Calculated properties

Task: estimate the r2SCAN+rVV10 result for Cu2Sb2Se3 [P21/m].
Answer: density ρ 5.85 g/cm³, atomization energy per atom 3.32 eV/atom and density of states at the Fermi level 0.133 per eV per atom